Calculated properties

wurtzite AlN [P63mc], Pt on Al's site, charge +1, spin 1, about C3v symmetry, nucleus: Al with 4 N at 1.87 to 1.89 Å, 3.18 Å from the atom with the most spin, mean of 6 alike by PBEsol on HSE06 geometries (remark: the isotropic part lacks core polarization) -> isotropic ²⁷Al hyperfine coupling a 5.88 MHz, axial ²⁷Al hyperfine coupling b (A∥ = a + 2b) 0.99 MHz
sapphire (Al2O3), aluminum-site vacancy adjacent to aluminum-site hafnium (VAl–HfAl), charge -3, spin 1/2, about C1 symmetry, nucleus: Al with 6 O at 1.81 to 2.03 Å, 3.57 Å from the atom with the most spin by r²SCAN on HSE06 geometries (remark: the isotropic part lacks core polarization) -> isotropic ²⁷Al hyperfine coupling a 27.8 MHz, axial ²⁷Al hyperfine coupling b (A∥ = a + 2b) 1.11 MHz